Q: What does r²SCAN give for orthorhombic Ba<sub>2</sub>CaNa<sub>3</sub>P<sub>2</sub>Sb in Amm2, No. 38?
A: The average distance between Ca and its 15 nearest neighbours is 3.619 Å.

Task: estimate the r²SCAN result for orthorhombic BaCa<sub>2</sub>Na<sub>3</sub>P<sub>2</sub>Sb in Amm2, No. 38.
Answer: average distance between Ca and its 15 nearest neighbours 3.567 Å

Q: What does PBEsol give for monoclinic Ca<sub>3</sub>LaPd<sub>2</sub>Zn<sub>4</sub> in C2, No. 5?
A: The average distance between Ca and its 15 nearest neighbours is 3.349 Å and the average distance between La and its 15 nearest neighbours is 3.357 Å.